Computed values

clean TiN(100) surface, reaction Ru(EtCp)(NC4H4) → C11H12NRu* + H* (by C-H scission, on the surface's metal atoms; Ru(EtCp)(NC4H4) = (ethylcyclopentadienyl)(pyrrolyl)ruthenium) at a full inhibitor layer of acetic acid (bound by AcOH → C2H3O2* + ½ H2; 5.6 per nm²), less one molecule per cell,, 1.78 nm² cell, gas at 10 Pa | transition-state theory on r2SCAN+rVV10 (remark: not checked against measurements; from a constrained structure, not a true saddle; with estimated vibrations) | lg of the reactive collision probability at the surface at 250 °C -7.9
bare Cu(111), reaction [C2H4S2]H* + HfCl4 → [C2H4S2]HfCl3* + HCl at a full inhibitor layer of 1,2-ethanedithiol (bound by ethanedithiol → C2H5S2* + ½ H2; 6.1 per nm²), 1.48 nm² cell | rev-vdW-DF2//r2SCAN+rVV10 (remark: not checked against measurements; an unconfirmed saddle) | apparent activation energy relative to the separated reactants 0.22 eV | activation energy from the adsorbed state 0.86 eV
methylated a-SiO₂ representing SiOCH, with surface densities of 2.8 nm⁻² for Si-CH₃ and 1.4 nm⁻² for OH, reaction O-[C3H9Si]* + Ir(MeCp)(chd) → O-Ir(chd)* + [C3H9Si]MeCp (Ir(MeCp)(chd) = (1,3-cyclohexadiene)(methylcyclopentadienyl)iridium) at a full inhibitor layer of (dimethylamino)trimethylsilane (bound by SiMe3(NMe2) + H* → SiC3H9* + C2H7N; 0.7 per nm²), 1.45 nm² cell, gas at 10 Pa | transition-state theory on optB88-vdW//r2SCAN+rVV10 (remark: not checked against measurements; a higher saddle may lie on the way; one patch of a glass that a learned potential made; the slab may have a lower form; with estimated vibrations) | log10 of the net turnover frequency in s⁻¹ at 150 °C, neglecting competing reactions -30.2 | log10 of the net turnover frequency in s⁻¹ at 250 °C, neglecting competing reactions -24.7 | log10 of the net turnover frequency in s⁻¹ at 350 °C, neglecting competing reactions -20.9
Ru(dmpd)2-dosed a-Ta₂O₅, 4.7 OH/nm², i.e. O-H* + Ru(dmpd)2 → O-Ru(dmpd)* + Hdmpd, reaction Ru(dmpd)* + H2 → RuH* + Hdmpd, 1.27 nm² cell, gas at 10 Pa | transition-state theory on optB88-vdW//r2SCAN+rVV10 (remark: not checked against measurements; one patch of a glass that a learned potential made; the precursor's own reaction is doubtful; the product can fall back, so it assumes a further step that takes 1 s; the reference surface relaxed to a lower form; the saddle covers only part of the step; the slab has a lower form) | log10 of the net turnover frequency in s⁻¹ at 150 °C, neglecting competing reactions -10.5 | log10 of the net turnover frequency in s⁻¹ at 250 °C, neglecting competing reactions -10.6 | log10 of the net turnover frequency in s⁻¹ at 350 °C, neglecting competing reactions -10.7 | log10 of the net turnover frequency in s⁻¹ at 450 °C, neglecting competing reactions -10.8
clean (110) facet of W, reaction SiH(NMe2)3 → Si(NMe2)3* + H* (SiH(NMe2)3 = tris(dimethylamino)silane) at a full inhibitor layer of aniline (bound by aniline → C6H6N* + ½ H2; 2.7 per nm²), 1.48 nm² cell | r2SCAN+rVV10 | TS bond length of the reacting Si–H pair 2.34 Å | TS bond length of the reacting H–W pair 2.04 Å
amorphous HfO₂ with 6.7×10¹⁴ OH/cm², trimethylgallium adsorbed on a full inhibitor layer of butanethiol (bound by BuSH + OH* → C4H9S* + H2O; 3.3 per nm²), 1.19 nm² cell | transition-state theory on r2SCAN+rVV10 (remark: not checked against measurements; one patch of a glass that a learned potential made; with estimated vibrations) | Arrhenius desorption activation energy of the intact molecule at 250 °C 0.95 eV | log10 of the desorption prefactor of the molecularly adsorbed species in s⁻¹ at 250 °C 19.9 | log10 k_des (k_des in s⁻¹) for desorption of the intact molecule at 150 °C 8.6 | log10 k_des (k_des in s⁻¹) for desorption of the intact molecule at 250 °C 10.8 | log10 k_des (k_des in s⁻¹) for desorption of the intact molecule at 350 °C 12.2
hydroxylated (0001) surface of hexagonal La₂O₃ with 10.0 OH groups per nm², reaction [C6H6N]* + HfCl4 → Cl* + [C6H6N]HfCl3 at a full inhibitor layer of aniline (bound by aniline + OH* → C6H6N* + H2O; 3.3 per nm²), 1.20 nm² cell, gas at 10 Pa | transition-state theory on optB88-vdW//r2SCAN+rVV10 (remark: not checked against measurements; in the adsorbed product the ligand only bridges to the surface; other bonds change too; the slab has a lower form; the surface has many forms, and lower ones may exist; with estimated vibrations) | E_a,des of the gaseous product at 250 °C (Arrhenius) 1.38 eV | base-10 logarithm of the product desorption rate constant in s⁻¹ at 250 °C 7.4
4H-SiC(0001), with one H on each top Si atom, methoxo(methyl)bis(methylcyclopentadienyl)hafnium adsorbed, 0.98 nm² cell, gas at 10 Pa | transition-state theory on rev-vdW-DF2//r2SCAN+rVV10 (remark: not checked against measurements; on the hexagonally stacked one of this polytype's two terraces) | log10 of the equilibrium site occupancy (fraction of sites) by the intact molecule at 250 °C, neglecting reactions -9.2
a-Si₃N₄ with 4.3 NH₂/nm² and 4.3 NH/nm², reaction Mo(CO)6 → MoC6O6(NH2)* (in which the surface's Si-N bond parts, with what it took from the surface in brackets) at a full inhibitor layer of octylphosphonic acid (bound by OctPO3H2 + NH2* → PC8H18O3* + NH3; 4.3 per nm²), 1.16 nm² cell, gas at 10 Pa | transition-state theory on optB88-vdW//r2SCAN+rVV10 (remark: not checked against measurements; from a constrained structure, not a true saddle; its edge-sharing tetrahedra may be unusually reactive; one patch of a glass that a learned potential made; other bonds change too; the final products' energy is unknown; the slab has a lower form; with estimated vibrations) | log10 of the net turnover frequency in s⁻¹ at 150 °C, neglecting competing reactions -95.5 | log10 of the net turnover frequency in s⁻¹ at 250 °C, neglecting competing reactions -77.3 | log10 of the net turnover frequency in s⁻¹ at 350 °C, neglecting competing reactions -64.9
clean (0001) facet of Ru, reaction Hf(MeCp)2Me2 → C14H19Hf* + H* (by C-H scission; Hf(MeCp)2Me2 = dimethylbis(methylcyclopentadienyl)hafnium) at a full inhibitor layer of butanethiol (bound by BuSH → C4H9S* + ½ H2; 5.7 per nm²), less one molecule per cell,, 1.57 nm² cell, gas at 10 Pa | transition-state theory on r2SCAN+rVV10 (remark: not checked against measurements; assumes that the H is carried off; with estimated vibrations) | log10 of the net turnover frequency in s⁻¹ at 150 °C, neglecting competing reactions -15.2 | log10 of the net turnover frequency in s⁻¹ at 250 °C, neglecting competing reactions -12.9 | log10 of the net turnover frequency in s⁻¹ at 350 °C, neglecting competing reactions -11.3